{"compound": "YbAu2", "space_group": "I4/mmm", "system": "(110) surface, 7.8 Å film", "method": "hybrid DFT (HSE06)", "WF [eV]": 3.44}